1. a-InGaZnO₄ (cooling rate 3 K/ps), O atom (bonded to 2 In and 1 Zn; 3.19 Å from the defect) at interstitial H (charge -1; as H on metal; nearest metals Zn at 1.6 Å, In at 1.8 Å, In at 3.4 Å, In at 3.4 Å and Zn at 3.4 Å): LAK on r2SCAN geometries (remark: such values missed their lab check; a learned potential made the glass; usually not the lowest form at this charge; includes a lasting rearrangement of the glass) NQCC C_Q for ¹⁷O 4.71 MHz